Q: What does DFT-r2SCAN give for Rb<sub>2</sub>AuCuSe<sub>2</sub> [C2/m, #12] (uniaxially strained by +1% along [001]) (remark: without LO-TO splitting)?
A: The top optical phonon is 308 cm⁻¹.

Task: estimate the r2SCAN-L result for MgRuO<sub>4</sub> [Pnc2, #30].
Answer: volume 10.5 Å³ per atom

Q: What does MS-B86bl give for Sr2SnF8 [C2/m]?
A: The calculated smallest direct gap is 4.954 eV.

Task: estimate the r2SCAN+D3(BJ)-ATM result for CaS<sub>3</sub> [Aea2, #41] (biaxially strained by -2.25% in the (001) plane, cell otherwise fixed) (remark: doubtful).
Answer: mean electronic relative permittivity 5.926 and long-wavelength refractive index (mean over directions) 2.434

Task: estimate the DFT-r2SCAN result for Sr<sub>2</sub>TeH<sub>2</sub> [I4/mmm, #139] (remark: doubtful).
Answer: mean electron mass 0.42 electron masses

Task: estimate the r2SCAN+D3(BJ) result for K<sub>2</sub>SrOsO<sub>6</sub> [Fm-3m, #225].
Answer: mean electron mass 0.87 electron masses

Q: What does MACE-MPA-0 (machine-learned potential) give for IrPtGeSi [Pmc21]?
A: The lowest optical phonon at the zone centre (negative if imaginary) is 55.52 cm⁻¹.

Task: estimate the DFT-PBEsol result for ScIr2Pb [Fm-3m].
Answer: volume 17.2 Å³ per atom

Q: What does PBEsol+D3(BJ) give for CuAl<sub>3</sub>Ga<sub>2</sub>O<sub>8</sub> [Imm2, #44] (remark: doubtful: the gap is so narrow that the bands may be inverted)?
A: The mean electron mass is 0.37 electron masses.

Task: estimate the Stillinger-Weber (force field) result for ZnHg<sub>3</sub>SeTe<sub>3</sub> [R3m, #160].
Answer: bulk modulus 47 GPa

Task: estimate the DFT-r2SCAN result for PbBiF5 [C2/c] (remark: doubtful).
Answer: hole mass (harmonic mean over directions) 0.666 m_e

Q: What does DFT-PBEsol give for Nb<sub>2</sub>Ru [P-3m1, #164]?
A: The energy of formation is -0.23 eV per atom.

Task: estimate the DFT-PBEsol result for Li<sub>2</sub>TlGaTe<sub>4</sub> [I-4, #82] (uniaxially strained by -2% along [001]).
Answer: lowest optical phonon at the zone centre (negative if imaginary) 34.59 cm⁻¹

Q: What does PET-OMat-S (machine-learned potential) give for Ga<sub>5</sub>AlP<sub>4</sub>Bi<sub>2</sub> [Pmm2, #25]?
A: The shear modulus (Hill average) is 32.31 GPa, the Young's modulus (Hill average) is 81.51 GPa, the Poisson's ratio (Hill average) is 0.261, the longitudinal speed of sound in a polycrystal is 4.394 km/s, the transverse speed of sound in a polycrystal is 2.498 km/s and the elastic Debye temperature is 284.6 K.

Task: estimate the PBEsol+SOC result for La2FeZnO6 [R-3] (at 10 GPa).
Answer: density of states within about 0.2 eV of the Fermi level 0.535 states/eV per atom, largest spin moment on one atom 1.666 μB and largest orbital moment on one atom, in size 0.059 μB

Task: estimate the SevenNet-l3i5 (machine-learned potential) result for YAuInAl4 [P4/mmm].
Answer: bulk modulus 79 GPa

Task: estimate the DFT-HSE06 result for Al<sub>4</sub>Ga<sub>4</sub>P<sub>3</sub>As<sub>4</sub>Sb [Pm, #6].
Answer: volume 22.7 Å³ per atom

Task: estimate the DFT-r2SCAN result for Cu<sub>5</sub>ZnAl<sub>2</sub> [Cmmm, #65].
Answer: energy of formation -0.19 eV per atom

Q: What does DFT-PBEsol give for Pb<sub>2</sub>AlTaO<sub>6</sub> [R-3, #148]?
A: The lowest optical phonon at the zone centre (negative if imaginary) is 30.93 cm⁻¹, the mean electronic relative permittivity is 6.568, the long-wavelength refractive index (mean over directions) is 2.563 and the birefringence (extraordinary less ordinary index) is 0.000.

Q: What does PET-MAD-S 1.6+D3(BJ) (machine-learned potential) give for PoTeCl<sub>2</sub> [C2/m, #12]?
A: The energy of formation is -0.52 eV per atom.

Q: What does TASK give for K3ClBr2 [P-3m1] (at 2 GPa)?
A: The calculated band gap is 8.15 eV.

Q: What does optPBE-vdW give for CaAl<sub>2</sub>C<sub>2</sub> [P-3m1, #164]?
A: The elastic Debye temperature is 836.5 K.

Task: estimate the DFT-HSE06 result for Ba4ZnCuO6 [C2/m].
Answer: calculated band gap 2.14 eV

Task: estimate the PBEsol+SOC result for LaPt<sub>2</sub>Zn<sub>2</sub> [P4/mmm, #123] (remark: doubtful: it includes the strain energy of another functional's geometry).
Answer: energy of formation -0.74 eV per atom

Q: What does PET-OMAD-S (machine-learned potential) give for Sc3In3YN7 [R3m]?
A: The lowest optical phonon at the zone centre (negative if imaginary) is 60.85 cm⁻¹, the mean lattice thermal conductivity at 300 K is 6.903 W/(m K), the lattice thermal conductivity across the c axis at 300 K is 7.753 W/(m K), the lattice thermal conductivity along the c axis at 300 K is 5.203 W/(m K) and the mean lattice thermal conductivity at 300 K with a single isotope of each element is 6.908 W/(m K).

Task: estimate the MACE-MPA-0 (machine-learned potential) result for Sc<sub>5</sub>YN<sub>6</sub> [P2/m, #10] (remark: without LO-TO splitting).
Answer: top optical phonon 653 cm⁻¹

Task: estimate the DFT-PBEsol result for Ba<sub>2</sub>SrO<sub>3</sub> [P-3m1, #164].
Answer: elastic Debye temperature 332.9 K

Q: What does MACE-MPA-0 (machine-learned potential) give for CaMgAgAuZn [C222<sub>1</sub>, #20]?
A: The transverse speed of sound in a polycrystal is 1.230 km/s and the elastic Debye temperature is 148.6 K.

Q: What does DFT-r2SCAN give for Zr<sub>4</sub>SnGe [Imma, #74]?
A: The mean distance from Sn to its 9 nearest neighbours is 2.963 Å.

Task: estimate the DFT-HSE06 result for HgPb<sub>3</sub>S<sub>4</sub> [P-43m, #215].
Answer: volume 33.3 Å³ per atom

Task: estimate the r2SCAN+SOC result for LaScNi<sub>2</sub>Sn<sub>2</sub> [P-3m1, #164] (under 1 GPa pressure).
Answer: volume 20.7 Å³ per atom

Task: estimate the DFT-PBEsol result for Hf<sub>2</sub>PdH<sub>2</sub> [I4/mmm, #139].
Answer: resistivity times mean free path, ρλ (along c) 9.295 10⁻¹⁶ Ω m²